DFT results

r2SCAN+rVV10 predicts that an O vacancy with added H near the interface of amorphous HfO2 on monolayer WS2 (1.1 Å into the amorphous HfO2 from interface 1) (remark: one site in one model; the defect moves or rebonds away from this site; a lower structure may be missing; not checked against measurements) has a binding energy (positive if bound) relative to interstitial H 5.6 Å into the amorphous HfO2 (Fermi level at the CBM of monolayer WS2) of -0.03 eV.